Calculated properties

Q: What does DFT-PBEsol give for Ta2MoCo9 [P-3m1]?
A: The volume is 11.4 Å³/atom.

Task: estimate the AM05 result for a neutral La interstitial in CaLa₂Zn [P4/mmm] (32-atom cell, from the pure elements) (remark: doubtful: it includes the strain energy of another functional's geometry).
Answer: defect formation energy 1.33 eV

Q: What does DFT-PBEsol give for a neutral Zr-site vacancy (13-fold site) in MgZr₂Pt [P4mm] (32-atom cell, from the pure elements)?
A: The defect formation energy is 3.45 eV.

Q: What does DFT-r2SCAN give for the (10-11) surface of Nb4VSn2 [R-3m] (8.0 Å film)?
A: The mean distance to the nearest neighbour is 2.724 Å, the distance between the film's outermost nuclei is 6.945 Å and the shortest distance between two atoms is 2.615 Å.

Q: What does HSE12s give for Ir₃Zn [P6̄m2]?
A: The calculated band gap is 0.00 eV.

Q: What does DFT-HSE06 give for the (11-20) surface of In5Te2SeS2 [R-3m] (4.1 Å film) (remark: doubtful: it includes the strain energy of another functional's geometry)?
A: The surface energy is 0.08 J/m2.

Q: What does DFT-PBEsol give for P replacing C (next to 1 H) in ZnC₄H₂O₄ [C2/c] (12.5% P)?
A: The net spin moment of the cell is 1 μB and the largest spin moment on one atom is 0.139 μB.

Task: estimate the DFT-PBEsol result for a neutral Ni antisite on the Pt site in RuPtNiAl₃ [P4mm] (24-atom cell).
Answer: density of states within about 0.4 eV of the Fermi level 0.343 states/eV per atom

Q: What does DFT-r2SCAN give for a neutral Zn-site vacancy (site 2 of 4) in Mg₄Zn₄S₇Se [P3m1] (48-atom cell)?
A: The mean outward shift of the defect site's first shell of neighbours is 0.077 Å and the largest shift of a host atom is 0.157 Å.

Q: What does r²SCAN+rVV10 give for Cl replacing O (site 3 of 4) in Ba₂VO₄ [P2₁/c] (1 in 16)?
A: The net spin moment of the cell is 5 μB and the largest spin moment on one atom is 1.320 μB.

Task: estimate the rev-vdW-DF2 result for D019 WIr₃.
Answer: density of states within about 0.4 eV of the Fermi level 0.572 states/eV per atom

Q: What does DFT-r2SCAN give for a sheet of YFBr2?
A: The electron affinity is 3.52 eV.

Task: estimate the optB86b-vdW result for a (100)-oriented Mg₂Ir₃Zn₆ surface [C2/m] (8.6 Å film).
Answer: density of states within about 0.2 eV of the Fermi level 0.480 states/eV per atom

Task: estimate the DFT-PBEsol result for the (11-20) surface of BaIrNiCu [R3m] (4.2 Å film).
Answer: density of states within about 0.2 eV of the Fermi level 1.058 states/eV per atom, spin polarisation near the Fermi level -51.04 % and largest spin moment on one atom 0.384 μB

Q: What does DFT-PBEsol give for a (101̄0)-oriented Ti₃W₃Al₂ surface [R32] (4.1 Å film)?
A: The calculated band gap is 0.00 eV.

Q: What does DFT-PBEsol give for the (001) surface of Rh2Ga5 [C2/c] (3.6 Å film)?
A: The density of states within about 0.2 eV of the Fermi level is 0.767 states/eV per atom.

Q: What does MACE-MPA-0 (machine-learned potential) give for MgHf4Zn [P4/mmm]?
A: The lowest optical phonon at the zone centre (negative if imaginary) is 54.59 cm⁻¹.

Task: estimate the HLE16 result for Ca substituting for Rb in Rb2KCoH6 [Fm-3m] (1 in 8).
Answer: calculated widest gap near the Fermi level 2.114 eV and calculated gap between filled and empty levels 0.000 eV

Task: estimate the DFT (LDA) result for I replacing Se (site 1 of 3) in ZrSn₄S₇Se₃ [P3m1] (1 in 9) (remark: doubtful).
Answer: net spin moment of the cell 0.000 μB and largest spin moment on one atom 0.000 μB

Task: estimate the DFT-HSE06 result for Br replacing C in AgNCO [P2₁/m] (1 in 8).
Answer: calculated widest gap near the Fermi level 2.218 eV, calculated gap between filled and empty levels 1.363 eV, net spin moment of the cell 1 μB and largest spin moment on one atom 0.379 μB

Q: What does DFT-PBEsol give for Au₂Ag₇PdSn₂ [Cm]?
A: The density is 11.84 g/cm³, the mean distance to the nearest neighbour is 2.842 Å, the lattice constant a is 6.136 Å, the lattice constant b is 9.255 Å, the lattice constant c is 7.536 Å and the β of the conventional cell is 101.9 °.

Task: estimate the DFT (LDA) result for a (100)-oriented K₂CdSiTe₄ surface [I4̄2m] (12.7 Å film).
Answer: ionization energy 5.45 eV

Task: estimate the DFT-PBEsol result for Mn₄CuAl₅ [P4/mmm].
Answer: elastic constant C13 117.2 GPa, elastic constant C33 154.1 GPa, elastic constant C44 126.1 GPa, largest spin moment on one atom 2.268 μB, Poisson's ratio (Hill average) 0.258 and longitudinal speed of sound in a polycrystal 6.822 km/s

Q: What does DFT-r2SCAN give for a (100)-oriented CrAu₈Ag₂ surface [P1̄] (9.8 Å film) (remark: not the ground state)?
A: The calculated band gap is 0.00 eV.

Task: estimate the DFT-r2SCAN result for the (10-10) surface of Ta2Mn3Si [P63/mmc] (12.5 Å film) (remark: doubtful).
Answer: work function 4.61 eV

Task: estimate the DFT-PBEsol result for a (101)-oriented PtPd₂Al surface [I4/mcm] (6.7 Å film).
Answer: work function 5.04 eV

Task: estimate the DFT-HSE06 result for neutral Kr in an interstitial position in MgY₂Pd₃Al₄ [P4̄m2] (30-atom cell, from the pure elements) (remark: doubtful: it includes the strain energy of another functional's geometry).
Answer: defect formation energy 5.12 eV

Q: What does DFT-PBEsol give for a neutral Pt antisite on the Mn site in BaMnPtO₆ [P312] (54-atom cell, from the pure elements)?
A: The defect formation energy is 3.82 eV.

Q: What does PET-OMat-S (machine-learned potential) give for NiPd₅Fe₂ [I4/mmm]?
A: The volume is 14.1 Å³/atom.

Task: estimate the DFT-r2SCAN result for a (101)-oriented TiRu₅Si₄ surface [P4/mmm] (8.6 Å film).
Answer: density of states within about 0.2 eV of the Fermi level 0.438 states/eV per atom

Q: What does BEEF-vdW give for Br replacing O (site 2 of 4) in InCuGa₂O₄ [P1̄] (1 in 16) (remark: doubtful: it includes the strain energy of another functional's geometry)?
A: The substitution energy is 1.93 eV.

Task: estimate the DFT-HSE06 result for a neutral O vacancy (site 3 of 4) in Mg7ZnO8 [P4/mmm] (32-atom cell, from the pure elements) (remark: doubtful: it includes the strain energy of another functional's geometry).
Answer: defect formation energy 5.88 eV